Simulation summary

## cubic TaRuRhGa [F-43m], fixed ZrRuRhGa cell
GGA-PBEsol results
lowest zone-centre optic mode frequency (negative when imaginary): 134.4 cm^-1

## orthorhombic ordered In0.75Al0.25Sb [Pmm2]
evGW@r2SCAN results
calculated minimum direct energy gap: 0.814 eV

## orthorhombic ordered Sn1.5Si1.5Pb [Amm2], at 3 GPa
mBEEF results
mean density of states in a window of roughly ±0.2 eV centred on E_F: 0.079 states/eV per atom

## cubic BaFeO3 [Pm-3m], +2.4% (111) biaxial strain
r²SCAN results
mean density of states in a window of roughly ±0.2 eV centred on E_F: 0.131 states/eV per atom
highest spin magnetic moment among all atomic sites: 3.453 μ_B
E_strained − E_unstrained: 14.96 meV/atom
direction-averaged in-plane stress σ_ip (positive for tension): 7.824 GPa

## InAl3N2As2 [P3m1]
HSE results
remark: without LO-TO splitting
ω_max(Γ): 701 cm^-1

## HfTaMg2 [P4/mmm]
HSE12 results
mean density of states in a window of roughly ±0.2 eV centred on E_F: 0.623 states/eV per atom
average electron speed at the Fermi level: 4.353 10⁵ m/s

## LiAlSi [F-43m]
GGA-PBEsol results
Poisson's ratio ν_H in the Hill approximation: 0.180
polycrystalline longitudinal elastic wave velocity v_l: 8.264 km s⁻¹
S-wave velocity of the polycrystalline material: 5.163 km s⁻¹
Debye temperature from elastic constants: 657.3 K

## Ca3Cd2P4 [C2/m]
rVV10 results
remark: doubtful: it includes the strain energy of another functional's geometry
formation enthalpy: -0.8 eV per atom